Compound	System	Functional	Remark	e²qQ/h of ²⁷Al [MHz]	net unpaired spin inside the atomic Voronoi polyhedron [electrons]
AlN	aluminum antisite on the nitrogen site ($\mathrm{Al_{N}}$), charge +3, spin 1/2, about C1 symmetry, nucleus: Al with 2 N at 2.00 to 2.08 Å and 4 Al at 2.31 to 2.61 Å, part of the defect and with the most spin	DD-PBE0 on HSE06 geometries	this charge is never the stable one	15.9	0.345
alpha-Al$_{2}$O$_{3}$	substitutional silicon on the aluminum site ($\mathrm{Si_{Al}}$), charge 0, spin 1/2, about C3 symmetry, nucleus: Al with 6 O at 1.85 to 1.97 Å, 3.14 Å from the atom with the most spin, mean of 3 alike	DD-PBE0 on HSE06 geometries	this charge is never the stable one	1.91	0.002
Si	defect pair of a substitutional aluminum impurity and iron in an interstitial position ($\mathrm{Al_{Si}}$–$\mathrm{Fe_{i}}$), charge +1, spin 2, about Cs symmetry, nucleus: Al with 4 Si at 2.37 to 2.51 Å and 1 Fe at 2.45 Å, part of the defect, 2.45 Å from the atom with the most spin	DD-PBE0 on HSE06 geometries	-	-14.3	0.099
beta-Si$_{3}$N$_{4}$	defect pair of substitutional aluminum on the silicon site and substitutional carbon on the nitrogen site ($\mathrm{Al_{Si}}$–$\mathrm{C_{N}}$), charge +1, spin 1/2, on the N site with 3 Si at a mean 1.73 Å, about C1 symmetry, nucleus: Al with 3 N at 1.78 to 1.79 Å and 1 C at 2.26 Å, part of the defect, 2.26 Å from the atom with the most spin	PBEsol on HSE06 geometries	-	20.1	0.057